Computed values

Task: estimate the r²SCAN+rVV10 result for the initially clean wurtzite ZnO(10-10) surface after adsorption of 6.0 HBr molecules per nm² (cell area 1.34 nm²) (remark: a rebuilt layer, which a real surface needn't reach).
Answer: mean Bader charge (added H bonded to 1 O) 0.60 e and mean H-O bond length (added H bonded to 1 O) 0.982 Å

Q: What does r²SCAN+rVV10 give for MgO(111) (hydroxylated, initial bridging OH: 13.1 nm⁻², HF adsorbed: 6.6 nm⁻²) (cell area 0.92 nm²) (remark: a rebuilt layer, which a real surface needn't reach)?
A: The mean Bader charge (added F bonded to 3 Mg) is -0.91 e and the mean F-Mg bond length (added F bonded to 3 Mg) is 1.994 Å.

Task: estimate the r²SCAN+rVV10 result for initially bare GaN(10-10), after adsorbing 3.0 HCl per nm² (0.99 nm² cell).
Answer: mean Bader charge (added Cl bonded to 1 Ga) -0.63 e and mean Cl-Ga bond length (added Cl bonded to 1 Ga) 2.172 Å

Task: estimate the r²SCAN+rVV10 result for initially bare bixbyite In2O3(111), after adsorbing 10.1 HBr per nm² (1.78 nm² cell) (remark: a rebuilt layer, which a real surface needn't reach).
Answer: mean Bader charge (added H bonded to 1 O) 0.61 e and mean H-O bond length (added H bonded to 1 O) 0.986 Å

Q: What does r²SCAN+rVV10 give for siloxane-bridged α-quartz SiO2(0001) with 4.9 HBr/nm² adsorbed on the bare surface (cell area 1.44 nm²) (remark: a rebuilt layer, which a real surface needn't reach)?
A: The mean Bader charge (added Br bonded to 1 Si) is -0.72 e and the mean Br-Si bond length (added Br bonded to 1 Si) is 2.233 Å.

Q: What does r²SCAN+rVV10 give for the initially bare bixbyite Y2O3(111) surface after replacement of 4.6 O/nm² with Cl (2 Cl per O replaced) (cell area 1.94 nm²) (remark: a rebuilt layer, which a real surface needn't reach)?
A: The mean Bader charge (added Cl bonded to 3 Y) is -0.76 e and the mean Cl-Y bond length (added Cl bonded to 3 Y) is 2.800 Å.

Q: What does r²SCAN+rVV10 give for the pristine monoclinic HfO2(-111) slab after adding 3.1 HF per nm² as adsorbate (cell area 1.31 nm²) (remark: a rebuilt layer, which a real surface needn't reach)?
A: The mean Bader charge (added H bonded to 1 O) is 0.63 e and the mean H-O bond length (added H bonded to 1 O) is 0.971 Å.

Task: estimate the r²SCAN+rVV10 result for the pristine monoclinic ZrO2(-111) slab after adding 6.8 HBr per nm² as adsorbate (cell area 1.33 nm²) (remark: a rebuilt layer, which a real surface needn't reach).
Answer: mean Bader charge (added Br bonded to 1 Zr) -0.63 e and mean Br-Zr bond length (added Br bonded to 1 Zr) 2.751 Å

Task: estimate the r²SCAN+rVV10 result for I/Pt(111) with 1.2 I atoms nm⁻² adsorbed on the originally clean surface (cell area 0.80 nm²) (remark: r2SCAN+rVV10's magnetism here may be an artefact).
Answer: mean Bader charge (added I bonded to 3 Pt, in an fcc hollow) 0.14 e and mean I-Pt bond length (added I bonded to 3 Pt, in an fcc hollow) 2.662 Å

Q: What does r²SCAN+rVV10 give for initially bare AlN(10-10) after substitution of 3.2 N per nm², each by 3 Cl (cell area 0.93 nm²)?
A: The mean Bader charge (added Cl bonded to 2 Al) is -0.86 e and the mean Cl-Al bond length (added Cl bonded to 2 Al) is 2.311 Å.

Task: estimate the r²SCAN+rVV10 result for initially bare Cu(111), after adsorbing 6.1 N per nm² (0.66 nm² cell) (remark: a rebuilt layer, which a real surface needn't reach).
Answer: mean Bader charge (added N bonded to 5 Cu) -1.21 e and mean N-Cu bond length (added N bonded to 5 Cu) 1.958 Å

Task: estimate the r²SCAN+rVV10 result for initially bare amorphous InGaZnO4, after adsorbing 1.7 HBr per nm² (1.16 nm² cell) (remark: a rebuilt layer, which a real surface needn't reach; one patch of a glass that a learned potential made).
Answer: mean Bader charge (added H bonded to 1 O) 0.60 e and mean H-O bond length (added H bonded to 1 O) 0.972 Å

Task: estimate the r²SCAN+rVV10 result for the silicon (110) surface, fully hydrogen-terminated with one H per top Si atom, after adsorbing 6.4 H per nm² (cell area 1.25 nm²) (remark: a rebuilt layer, which a real surface needn't reach).
Answer: mean Bader charge (added H bonded to 1 Si) -0.67 e and mean H-Si bond length (added H bonded to 1 Si) 1.488 Å

Task: estimate the r²SCAN+rVV10 result for an initially adsorbate-free β-Ga2O3(010) surface in a rearranged configuration, at an adsorbed HF loading of 2.9/nm² (cell area 1.37 nm²) (remark: a rebuilt layer, which a real surface needn't reach).
Answer: mean Bader charge (added H bonded to 1 O) 0.63 e and mean H-O bond length (added H bonded to 1 O) 0.980 Å

Q: What does r²SCAN+rVV10 give for O/Ru(10-10) with 8.7 O atoms nm⁻² adsorbed on the originally clean surface (cell area 0.92 nm²) (remark: r2SCAN+rVV10's magnetism here may be an artefact)?
A: The mean Bader charge (added O bonded to 3 Ru) is -0.85 e and the mean O-Ru bond length (added O bonded to 3 Ru) is 2.018 Å.

Q: What does r²SCAN+rVV10 give for hydroxylated anatase TiO2(001), with 4.7 terminal OH per nm², after replacing 0.8 OH per nm² by F (1.28 nm² cell)?
A: The mean Bader charge (added F bonded to 1 Ti) is -0.67 e and the mean F-Ti bond length (added F bonded to 1 Ti) is 1.805 Å.

Q: What does r²SCAN+rVV10 give for the (0001) surface of α-Al2O3 with 5.1 HBr per nm² adsorbed on the clean surface (cell area 1.37 nm²)?
A: The mean Bader charge (added Br bonded to 1 Al) is -0.79 e and the mean Br-Al bond length (added Br bonded to 1 Al) is 2.248 Å.

Q: What does r²SCAN+rVV10 give for O/W(110) with 21.2 O atoms nm⁻² adsorbed on the originally clean surface (cell area 0.85 nm²) (remark: a rebuilt layer, which a real surface needn't reach; this coverage is unstable against its neighbours, or a lower structure was missed)?
A: The mean Bader charge (added O bonded to 3 W) is -1.10 e and the mean O-W bond length (added O bonded to 3 W) is 2.037 Å.

Q: What does r²SCAN+rVV10 give for O/Al(111) with 29.0 O atoms nm⁻² adsorbed on the originally clean surface (cell area 0.83 nm²) (remark: a rebuilt layer, which a real surface needn't reach)?
A: The mean Bader charge (added O bonded to 4 Al, with at least one of those over 0.6 Å above it) is -1.76 e and the mean O-Al bond length (added O bonded to 4 Al, with at least one of those over 0.6 Å above it) is 1.912 Å.

Task: estimate the r²SCAN+rVV10 result for HF/β-Si3N4(0001) (adsorbed amount 1.3 nm⁻², surface groups before adsorption: 6.0 F/nm² and 6.0 NH/nm²) (cell area 1.50 nm²) (remark: a rebuilt layer, which a real surface needn't reach).
Answer: mean Bader charge (added H bonded to 1 N) 0.42 e and mean H-N bond length (added H bonded to 1 N) 1.009 Å